First-principles data

We ran r2SCAN meta-GGA on Sn4Pt2La3 (space group C2/m, no. 12) and found that its shortest Pt–Sn distance is 2.61 angstrom and its shortest La–Pt distance is 3.18 angstrom.